Computed values

crystal & space group & system & theory & remark & hole mass (harmonic mean over directions) [m_e] \\
\hline
AtI$_{7}$Zn$_{4}$ & Cm & - & r²SCAN+rVV10 & doubtful & 0.708 \\
C3H6S & P21/c & at 1.5 GPa & LDA & doubtful & 2.224 \\